With r2SCAN+rVV10, we obtain for orthorhombic Au2O3(100) deposited on monoclinic SrNb2O6(011), coincidence cell 2 a work of interfacial separation of 1.10 J m⁻², a shortest distance across the interface of 1.99 Å and an interface dipole potential step ΔV of 1.70 eV. With r2SCAN+rVV10, we obtain for cubic La2Hf2O7(110) deposited on cubic SrTiO3(110) a work of interfacial separation of 1.01 J m⁻², a shortest distance across the interface of 1.97 Å and an interface dipole potential step ΔV of -0.574 eV. Calculations on cubic Ac(100) deposited on tetragonal ZnGa2Se4(100) with r2SCAN+rVV10 (remark: this method failed a lab check: work of separation) yield a work of interfacial separation of 2.03 J m⁻². With r2SCAN+rVV10, we obtain for orthorhombic InSbS3(001) deposited on tetragonal Sr4As2O(001) a work of interfacial separation of 0.669 J m⁻², a shortest distance across the interface of 2.51 Å and an interface dipole potential step ΔV of 1.05 eV. With r2SCAN+rVV10, we obtain for cubic CaS(100) deposited on monoclinic La2Si2O7(001) a work of interfacial separation of 0.809 J m⁻², a shortest distance across the interface of 2.24 Å and an interface dipole potential step ΔV of -0.0239 eV. With r2SCAN+rVV10, we obtain for tetragonal SnO(001) deposited on tetragonal Ba2ZnN2(001) a work of interfacial separation of 0.493 J m⁻², a shortest distance across the interface of 3.75 Å and an interface dipole potential step ΔV of 2.16 eV. Calculations on cubic SiGe(110) deposited on orthorhombic Ca3VN3(001) with r2SCAN+rVV10 yield a work of interfacial separation of 1.87 J m⁻², a shortest distance across the interface of 1.80 Å and an interface dipole potential step ΔV of 2.20 eV. Calculations on orthorhombic MoP2(021) deposited on tetragonal Cr5B3(112), coincidence cell 2 with r2SCAN+rVV10 yield a work of interfacial separation of 4.41 J m⁻², a shortest distance across the interface of 2.17 Å and a ΔΦ (MoP2 relative to Cr5B3) of -0.234 eV. Calculations on rhombohedral Pt3Te4(0001) deposited on trigonal Mg4Ta2O9(0001) with r2SCAN+rVV10 (remark: this method failed a lab check: work of separation) yield a work of interfacial separation of 0.420 J m⁻². Calculations on orthorhombic SrSn(010) deposited on hexagonal MoP(10-11) with r2SCAN+rVV10 yield a work of interfacial separation of 1.56 J m⁻², a shortest distance across the interface of 2.84 Å and a ΔΦ (SrSn relative to MoP) of -2.28 eV. With r2SCAN+rVV10, we obtain for cubic Na(111) deposited on hexagonal Ti(10-11), coincidence cell 4 a work of interfacial separation of 1.37 J m⁻², a shortest distance across the interface of 2.96 Å and a ΔΦ (Na relative to Ti) of -1.36 eV. With r2SCAN+rVV10, we obtain for cubic LaCd(110) deposited on tetragonal Cu2S(100) (remark: this method failed a lab check: work of separation) a work of interfacial separation of 2.08 J m⁻². Calculations on R3m MoS2(0001) on Pnma SrCaGe(001) with r2SCAN+rVV10 yield a work of interfacial separation of 0.773 J m⁻², a shortest distance across the interface of 2.87 Å and an interface dipole potential step ΔV of 2.16 eV. With r2SCAN+rVV10, we obtain for orthorhombic YScO3(001) deposited on cubic NaCl(110), coincidence cell 3 a work of interfacial separation of 1.01 J m⁻², a shortest distance across the interface of 2.32 Å and an interface dipole potential step ΔV of 0.504 eV. With r2SCAN+rVV10, we obtain for tetragonal TiAl3(112) deposited on monoclinic YNbO4(010), coincidence cell 2 (remark: this method failed a lab check: work of separation) a work of interfacial separation of 1.26 J m⁻². Calculations on cubic TiN(100) deposited on cubic ScNiSb(110), coincidence cell 2 with r2SCAN+rVV10 (remark: this method failed a lab check: work of separation) yield a work of interfacial separation of 1.41 J m⁻².